Compound; System; Theory; Remark; μ_spin(q = +4) [Bohr magnetons]
monoclinic HfO2; tungsten–carbon defect pair (W_Hf–C_O); DFT-HSE06; "the host may rearrange around C_O–W_Hf(+4); C_O–W_Hf can rearrange into a lower defect"; 0